DFT results

Q: What does HSE give for PdCuAl2 (space group P4/mmm) (remark: without LO-TO splitting)?
A: The top zone-centre optical mode is 303 1/cm.

Task: estimate the PET-OMat-S (machine-learned potential) result for La2Ag3NiAl2 (space group P3m1).
Answer: bulk elastic modulus 70 GPa

Q: What does r²SCAN give for YScInN3 (space group P3m1) (-1% equibiaxial strain in (0001))?
A: The strain energy Es is 3.603 meV per atom and the average in-plane stress (tensile positive) is -4.388 GPa.

Task: estimate the HISS result for ZrRu2Sn (space group Fm-3m) (-1% equibiaxial strain in (001)) (remark: without LO-TO splitting).
Answer: top zone-centre optical mode 244 1/cm